compound; space group; system; method; remark; result
amorphous In-Ga-Zn-O (In:Ga:Zn = 2:1:1); -; Ga atom (bonded to 4 O at 1.81 to 1.93 Å), defect-free, quenched sample 8; r2SCAN; "such values missed their lab check; a learned potential made the glass"; "C_Q (e²qQ/h) of ⁷¹Ga 17.9 MHz; electric field gradient asymmetry parameter 0.30"
Ta4 cluster adsorbed on monolayer MoTe₂; -; unreacted with the surface; r2SCAN+rVV10; "this method missed its lab check; the flat form isn't level"; relative energy of the upright or heaped isomer with respect to the flat-lying isomer -0.91 eV
amorphous oxide of In and Zn in the atomic ratio 5:1; -; "O atom (bonded to 1 In and 2 Zn; 3.14 Å from the defect) at an O vacancy with one H 3.4 Å away (charge -1; as H on metal; the missing O was bonded to 3 In and 1 Zn; the metals nearest to the vacant site are In at 1.7 Å, In at 2.0 Å, In at 2.4 Å, In at 2.5 Å and Zn at 3.7 Å)"; LAK on r2SCAN geometries; "such values missed their lab check; a learned potential made the glass; the structure isn't a minimum in HSE06; it may ionize in a larger cell; metals trap two of the electrons, and in HSE06 such forms are almost never as stable as charge +1"; ¹⁷O QCC (C_Q) 3.64 MHz
bare monoclinic-phase HfO₂ (001) substrate; -; "Cl atom (bonded to Hf, and to Hf of the surface; one of 2 alike) of intact adsorbed HfCl4, coverage 0.95 per nm²"; r2SCAN on r2SCAN+rVV10 geometries; "the surface is metastable, as it has a lower form; partly dissociated, with a bond stretched by over 18%; a bond of the surface opens"; "Q_Bader of Cl (ground state) -0.64 e; final-state Bader charge of Cl, including the core-hole charge 0.06 e; Bader electron gain ΔN of the adsorbate in response to core ionization (overestimates the transferred charge) 0.21; spread of the Cl 2p3/2 initial-state shifts across like atoms (highest minus lowest) 0.19 eV"
protolytic elimination of HCl from SiH₂ClF + HF to form SiH₂F₂ in the gas phase; -; -; transition-state theory with Eckart tunneling on PBE0-D3(BJ)//ωB97X-D3(BJ); the same calculation in ωB97M-V missed its lab check on rates; "log10 k at 100 °C (high-pressure limit, k in cm³ molecule⁻¹ s⁻¹) -25.6; log10 k at 200 °C (high-pressure limit, k in cm³ molecule⁻¹ s⁻¹) -22.9; log10 k at 300 °C (high-pressure limit, k in cm³ molecule⁻¹ s⁻¹) -21.1; log10 k at 400 °C (high-pressure limit, k in cm³ molecule⁻¹ s⁻¹) -19.9"
wurtzite AlN; P63mc; Be on Al's site next to Ca on Al's site, charge -1, spin 1/2, about C1 symmetry, nucleus: Al with 4 N at 1.85 to 1.92 Å, 1.92 Å from the atom with the most spin; r2SCAN on HSE06 geometries; -; "²⁷Al CQ 5.40 MHz; ∫(ρ↑ − ρ↓) dV over the atom's Voronoi cell 0.000 electrons"
(1̄11) HfF₄ surface; -; reaction Hf* + 4 F* + 2 H(Me2amd)(g) → Hf vacancy + HfF2(Me2amd)2(g) + 2 HF(g) (Me2amd = N,N'-dimethylacetamidinate) at a top Hf atom (originally bonded to 6 F), 1.78 nm² cell; r2SCAN+rVV10; this method missed its lab check on which materials etch; energy of the overall reaction per atom removed 3.60 eV
C; Fd3̄m; (3 1 1) surface, 18.2 Å slab, relaxed in the 1×1 cell, cut between atomic planes 0.80 Å apart, for the C atom 0.91 Å below the outermost atom; r2SCAN; -; "vertical shift from the bulk lattice site (positive towards the vacuum) 0.06 angstrom; in-plane displacement from the bulk position 0.04 angstrom; q_Bader 0.04 e; shortest C-C interatomic distance 1.49 angstrom"